Simulation summary

compound  symmetry  case  theory  remark  result  expt.
Bi$_2$S$_3$  -  freestanding sheet, at the lattice parameters of Bi$_2$Se$_3$  PBEsol+D3(BJ)  -  theoretical smallest direct gap 1.233 eV  -
HfZrTaO$_6$  P-3m1, #164  P-3m1 ordering, 0% unlike pairs  DFT (PBE)  -  density of states within about 0.4 eV of the Fermi level 0.171 states/eV per atom; energy relative to the P3m1 order -19.68 meV/atom  -
Cu2InScO4  P-3m1  -  DFT (r2SCAN)  -  volume 13 Å³ per atom  -
Sr$_2$CaOsO$_6$  Fm-3m, #225  -  DFT (PBEsol)  -  density of states within about 0.2 eV of the Fermi level 0.475 states/eV per atom; spin polarisation near the Fermi level 46.72 %; largest spin moment on one atom 1.033 μB  -
Y$_2$PtZn  P4/mmm, #123  biaxial ε$_∥$ = +0.5%, (001) plane  DFT (PBEsol)  -  volume 21 Å³ per atom  -
TiNb$_2$MoCo$_8$  P-4m2, #115  -  DFT (PBE)  doubtful  magnetic moment 0.5 μB per atom  -
Ba3SrNb2O9  P-3m1  -1% uniaxial strain along [0001]  DFT (PBEsol)  -  energy relative to the unstrained cell 0.409 meV/atom; uniaxial stress, positive in tension -0.698 GPa  -
O3-NaVS$_2$  -  -  revPBE  not the ground state  magnetic moment 0.5 μB per atom  -
SnWTe8  P422  on the lattice of TiWTe8  DFT (PBEsol)  without LO-TO splitting  highest zone-center phonon 160 cm⁻¹  -
Cs$_2$HfCl$_3$I$_3$  R3m, #160  -  DFT (PBEsol)  -  formation energy -1.8 eV per atom  -
CaZn$_2$Sb$_2$  P-3m1, #164  biaxial ε$_∥$ = +1.5%, (0001) plane  DFT (PBE)  -  density of states within about 0.2 eV of the Fermi level 0.048 states/eV per atom; energy relative to the unstrained cell 3.399 meV/atom; mean in-plane stress, positive in tension 1.362 GPa  -
AlGaAsP  Pmm2, #25  +2.4% biaxial strain parallel to (010), zero out-of-plane strain  r²SCAN+rVV10  doubtful  electron effective mass 0.34 electron masses  -
CuBr  Pa-3  -  hybrid DFT (HSE06)  -  theoretical band gap 1.8 eV  CuBr (F-43m): band gap 2.94 eV (298 K)
CdHgZnTe$_3$  P3m1, #156  biaxial ε$_∥$ = -1.2%, (0001) plane  PET-MAD-S 1.6 (machine-learned potential)  -  lowest optical phonon at the zone centre (negative if imaginary) 24.36 cm⁻¹  -
TiVP2  Imm2  -  DFT (PBE)  -  magnetic moment 0.1 μB per atom  -
NbSi$_2$  P6/mmm, #191  -  MACE-MPA-0 (machine-learned potential)  -  energy relative to the P6422 structure 510.9 meV/atom  -